Simulation summary

amorphous indium gallium zinc oxide with an atomic ratio of In:Ga:Zn = 5:1:3, O atom (bonded to 2 In and 1 Zn; 3.04 Å from the defect) at interstitial H (charge -1; as a hydroxyl; nearest metals Zn at 2.4 Å, Zn at 2.5 Å, In at 2.7 Å, In at 3.0 Å and Zn at 3.1 Å)
functional: HSE06 on r2SCAN geometries
remark: such values missed their lab check; a learned potential made the glass; it may ionize in a larger cell; metals trap two of the electrons, and in HSE06 such forms are almost never as stable as charge +1
C_Q(¹⁷O): 4.38 MHz